{"compound": "CuAl2O4", "space_group": "Fd-3m", "system": "-0.5% uniaxial strain along [001]", "method": "CHGNet 0.3.0 (machine-learned potential)", "strain energy [meV per atom]": 0.068, "σ (uniaxial, tension positive) [GPa]": -0.437}
{"compound": "Cu2SiSe3", "space_group": "Cc", "system": "ε_biax = +1.5% in the (100) plane", "method": "LC-ωPBE", "theoretical band gap [eV]": 6.04}
{"compound": "NbTaZrSb", "space_group": "I4/mmm", "method": "SevenNet-l3i5 (machine-learned potential)", "remark": "without LO-TO splitting", "maximum zone-center phonon frequency (no LO-TO splitting) [cm⁻¹]": 175}
{"compound": "Ba2SnGeO6", "space_group": "P4/mmm", "method": "PBEsol", "polycrystalline shear modulus in the Voigt-Reuss-Hill approximation [GPa]": 105.2, "Hill Young's modulus EH [GPa]": 257.2, "single-crystal elastic constant C11 [GPa]": 280.1, "single-crystal elastic constant C12 [GPa]": 93.39, "single-crystal elastic constant C13 [GPa]": 92.29}
{"compound": "Bi2K2RbFr3", "space_group": "P3m1", "method": "PET-MAD-S 1.6 (machine-learned potential)", "compression modulus [GPa]": 10}
{"compound": "In5Ga3P8", "space_group": "C2/m", "method": "r2SCAN", "formation energy per atom [eV/atom]": -0.06}
{"compound": "Au5Mo", "space_group": "P2/m", "system": "ε_biax = +1.6% in the (001) plane", "method": "EAM (force field)", "volume [Å³ per atom]": 17.2}
{"compound": "PtIrBa2Se6", "space_group": "Fm-3m", "system": "under an applied pressure of 6 GPa", "method": "PBEsol", "average DOS within approximately ±0.2 eV of the Fermi level [states/eV per atom]": 0.984}
{"compound": "Cu2NiAl3", "space_group": "P4/mmm", "method": "r2SCAN", "ρ_calc [g/cm^3]": 5.929, "average nearest-neighbor distance [angstrom]": 2.516, "lattice parameter a [angstrom]": 2.949, "c [angstrom]": 8.592, "average Cu-site bond length (14 nearest neighbors) [angstrom]": 2.711}
{"compound": "Pt2VS6", "space_group": "P-3m1", "method": "rev-vdW-DF2+SOC", "average DOS within approximately ±0.2 eV of the Fermi level [states/eV per atom]": 0.290, "maximum spin magnetic moment on a single atom [Bohr magnetons]": 1.206, "maximum on-site orbital magnetic moment (absolute value) [Bohr magnetons]": 0.024}
{"compound": "SrCu4Sn2", "space_group": "I4/mcm", "system": "+2.4% biaxial strain in the (001) plane", "method": "PBEsol", "volume [Å³ per atom]": 18.7}
{"compound": "Sn4K2SeS7", "space_group": "P1", "method": "r2SCAN", "electron effective mass m* [m_e]": 0.78}
{"compound": "CdPb3S2Se2", "space_group": "R3m", "system": "ε_biax = -0.75% in the (11-20) plane", "method": "PBEsol", "theoretical direct band gap [eV]": 0.373}
{"compound": "FeLa2Te", "space_group": "R-3m", "method": "r2SCAN", "compression modulus [GPa]": 43}
{"compound": "OsRbOBr4", "space_group": "C2/m", "method": "r2SCAN+D3(BJ)", "ρ_calc [g/cm^3]": 5.513, "average nearest-neighbor distance [angstrom]": 2.449, "lattice parameter a [angstrom]": 13.01, "b [angstrom]": 3.711, "c [angstrom]": 8.069, "∠(a, c) of the conventional cell [degrees]": 109.0}
{"compound": "GaAl2Cr6B6", "space_group": "C2/m", "system": "ε_biax = +2% in the (100) plane", "method": "r2SCAN", "first-shell Al bond distance (max.) [angstrom]": 2.297, "out-of-plane strain normal to (100) [%]": -0.818}
{"compound": "NiCo4Mn", "space_group": "P2/m", "method": "vdW-DF-cx", "net magnetic moment μ [μB/atom]": 1.68}
{"compound": "Hf2N", "space_group": "I41/amd", "method": "SevenNet-l3i5 (machine-learned potential)", "formation energy per atom [eV/atom]": -1.26}
{"compound": "Al7Pd3", "space_group": "Im-3m", "method": "TM", "volume [Å³ per atom]": 16.4}
{"compound": "NbAlPb2O6", "space_group": "Fm-3m", "system": "+1.2% [110] uniaxial strain", "method": "SevenNet-0+D3(BJ) (machine-learned potential)", "volume [Å³ per atom]": 12.3}
{"compound": "C6H5N3OTe", "space_group": "P21", "system": "under an applied pressure of 6 GPa", "method": "HSE06+D3(BJ)", "remark": "doubtful", "hole effective mass (harmonic mean over directions) [m_e]": 2.086}
{"compound": "CsCoO2", "space_group": "Fd-3m", "method": "PBEsol", "net magnetic moment μ [μB/atom]": 0.41}
{"compound": "Sn2AuCuCa", "space_group": "P1", "method": "HSE06", "theoretical band gap [eV]": 0.00}
{"compound": "montroydite (HgO)", "space_group": "Pnma", "system": "-2.4% uniaxial strain along [010]", "method": "r2SCAN+D4", "absorption edge at α = 10 μm⁻¹ [eV]": 2.816, "reflectivity at 589 nm [%]": 21.34, "refractive index at 589 nm": 2.692, "imaginary refractive index (589 nm)": 0.245, "refractive index at 193 nm": 1.836, "imaginary refractive index (193 nm)": 1.129, "observed": "unstrained HgO (montroydite, Pnma): refractive index 2.5 (at 589 nm)"}
{"compound": "SiP4Se7", "space_group": "P-3m1", "method": "HSE06", "remark": "doubtful", "theoretical direct band gap [eV]": 0.332}
{"compound": "Sn3Pb2O8", "space_group": "C2/m", "method": "r2SCAN-L", "formation energy per atom [eV/atom]": -1.64}
{"compound": "FeScC2", "space_group": "Amm2", "system": "ε_biax = -0.8% in the (001) plane", "method": "PBEsol", "first-shell Sc bond distance (max.) [angstrom]": 2.792, "out-of-plane strain normal to (001) [%]": 0.671}
{"compound": "ZnHg2Pb2Se5", "space_group": "I-4m2", "system": "in the Cd2Hg2ZnSe5 lattice", "method": "r2SCAN", "average nearest-neighbor distance [angstrom]": 2.568, "average Pb-site bond length (4 nearest neighbors) [angstrom]": 2.819}
{"compound": "VTi2ScO6", "space_group": "R3", "system": "R3 ordering, 88% unlike pairs", "method": "PBEsol", "remark": "doubtful", "formation energy per atom [eV/atom]": -2.99}
{"compound": "VPt2S2Se4", "space_group": "P-3m1", "system": "no spin", "method": "LDA", "average DOS within approximately ±0.4 eV of the Fermi level [states/eV per atom]": 0.585}
{"compound": "Sn3TiS8", "space_group": "P3m1", "system": "-1% [1-100] uniaxial strain", "method": "SevenNet-l3i5+D3(BJ) (machine-learned potential)", "volume [Å³ per atom]": 21.6}
{"compound": "SnTi4C2Se", "space_group": "P-6m2", "method": "rev-vdW-DF2", "average DOS within approximately ±0.2 eV of the Fermi level [states/eV per atom]": 0.462}